Experimentally, CuBr (F-43m) has a formation enthalpy of -0.544 eV/atom (sphalerite, 298 K). We ran r2SCAN0 on γ-CuBr (F-43m) and found that its formation energy per atom is -0.6 eV/atom.

We ran PBE0 on SmBiW2O9 (Pnma) and found that its formation energy per atom is -2.3 eV/atom.

We ran HSEsol on Na$_2$B$_8$O$_{13}$ (P2$_1$/c) and found that its calculated energy gap is 7.2 eV.

When natisite-type Li$_2$TiGeO$_5$ is calculated with revPBE (remark: of the electrons alone, at long wavelengths), the refractive index is 1.90 and the Δn is 0.125.